Simulation summary

| formula | space group | method | E_form [eV/atom] |
|---|---|---|---|
| Pb3 S1 Se3 Sn1 | #160 | r2SCAN | -0.61 |